DFT results

DFT-PBEsol run on α-cristobalite SiO2(101) with 4.9 single silanols per nm², band of the O-H stretch of hydrogen-bonded OH bonded to Si (the lower in wavenumber of 2 such; one mode per cell) at the reacting site after the step Hf-O-H* + InMe3 → Hf-O-InMe2* + CH4 (earlier: HfCl4 binds at O-H and loses Cl as HCl, then H2O replaces the grafted group's Cl with OH, releasing HCl (three times)), 1.6 nm² cell (remark: not checked against measurements; noisy force constants; the product may have lower forms; rough, from few k-points) finished: IR intensity per cell summed over both in-plane directions = 2500 km/mol